Computed values

Crystal; Space group; System; Method; Debye temperature Θ_D from the average sound velocity [K]
orthorhombic lutetium orthotantalate; No. 36; -; r2SCAN meta-GGA; 401.6
orthorhombic Cu6AgRh; No. 25; -; PET-OMat-S (machine-learned potential); 306.3
tetragonal YSb2O4Cl; No. 123; -; r2SCAN meta-GGA; 376.2
Cd2MnPN4; Fmm2; -; MACE-MPA-0 (machine-learned potential); 394.6
Ti5Pb; Cmmm; -; DFT (PBEsol); 336.9
orthorhombic Mn2WMgB4; No. 47; lattice fixed to that of MgCrMn2B4; r2SCAN meta-GGA; 733.3
orthorhombic In2AlN2P; No. 44; -; SevenNet-l3i5 (machine-learned potential); 348.1
orthorhombic Cu3Mo4; No. 69; -; DFT (PBEsol); 320.1